Calculated properties

Compound, Case, Method, Remark, Mean initial-state O 1s binding-energy shift (relative to the same atoms without the defect) [eV]
InGaZnO4 in the amorphous phase, "11 O atoms (those within 4 Å of the defect) at an O vacancy (charge +2; the missing O was bonded to 3 In and 1 Ga; nearest metals Ga at 2.2 Å, In at 2.2 Å, In at 2.3 Å, In at 2.6 Å and Ga at 3.4 Å)", r²SCAN, "not checked against measurements; a learned potential made the glass; without the cell's charged background, about 0.2 eV higher per unit of positive charge", 0.25
In-Zn-O in the amorphous phase (In:Zn at. ratio 1:1), "10 O atoms (those within 4 Å of the defect) at interstitial H (charge -1; as H on metal; nearest metals Zn at 1.6 Å, In at 2.1 Å, In at 2.3 Å, Zn at 2.6 Å and Zn at 3.1 Å)", r²SCAN, "not checked against measurements; a learned potential made the glass; usually not the lowest form at this charge; includes a lasting rearrangement of the glass; without the cell's charged background, about 0.2 eV higher per unit of positive charge", 0.01